DFT results

1. Be2Zn3S5 in R3m, +2.4% uniaxial strain along [0001], other dimensions held: AK13 computed electronic band gap 4.0 eV
2. A15 V3Au in Pm-3n, +1% uniaxial strain along [001]: AM05 computed electronic band gap 0.0 eV; vs expt.: unstrained V3Au (A15, Pm-3n): band gap = 0 eV (a metal, no gap)
3. potassium lanthanum iodide KLaI₄ in P4/mmm: RS-DDH computed electronic band gap 3.5 eV
4. MgCu₅S₅Se in P3m1: mTASK computed electronic band gap 0.0 eV
5. Ti4AuAsN2 in P-6m2: DFT (r2SCAN) computed electronic band gap 0.0 eV
6. ordered Ag₂ZnSiSe₀.₅S₀.₅Te₃ in P1, at the lattice parameters of Ag₄Cd₂Si₂SeSTe₆: PBE0 (remark: doubtful) computed electronic band gap 1.3 eV
7. Nb₅CN₄ in R3̄m, at 10 GPa: DFT-PBEsol computed electronic band gap 0.0 eV
8. Y₃PdNiCuGa₃ in P6̄: TM computed electronic band gap 0.0 eV
9. Ag-Cu compound AgCu in P4/mmm, +1% uniaxial strain parallel to [100]: AM05 computed electronic band gap 0.0 eV
10. Ga₂SbNAs₂ in P3m1: r2SCAN+D4 computed electronic band gap 0.0 eV
11. Al₅BNP₃As₂ in Pm: DFT (r2SCAN) computed electronic band gap 0.3 eV
12. Mg3SnSi2O8 in C2/m, +2% biaxial strain in the (100) plane, other dimensions held: DFT (r2SCAN) computed electronic band gap 2.6 eV